{"compound": "Rb2K2ZnP2", "space_group": "R-3m", "method": "TASK", "calculated energy band gap [eV]": 2.87}
{"compound": "Mg2Pt9Ir", "space_group": "P4/mmm", "method": "r2SCAN+rVV10", "density of electronic states g(E) within roughly 0.4 eV on either side of the Fermi level [states/eV per atom]": 0.815, "spin polarization near the Fermi level [%]": 0.15}